Simulation summary

Within DFT (r2SCAN), cubic Zr2TiV [Fm-3m, No. 225] is found to have a L* of 73, a color coordinate a* of 4, a CIELAB b* (+ yellow, − blue) of -4 and a C* (CIELAB color) of 5.

Within DFT (r2SCAN), tetragonal Nb6RhZn [I4/mmm, No. 139] is found to have a L* of 83, a color coordinate a* of -1, a CIELAB b* (+ yellow, − blue) of 2 and a C* (CIELAB color) of 2.